Computed values

* orthorhombic NbW3Se8 (space group No. 44), at 6 GPa: PBE+D3(BJ) lattice constant a 3.255 angstrom, b-axis length 24.17 angstrom, cell parameter along the c axis 5.640 angstrom, crystallographic density Dx 9.554 g/cc, average nearest-neighbor distance 2.521 angstrom, shortest bond length from Se to its first coordination sphere 2.516 angstrom
* Ge3Hf3N8 (space group Pm): PET-OMat-S+D3(BJ) (machine-learned potential) lowest optical phonon frequency at Γ (imaginary shown as negative) -31.52 1/cm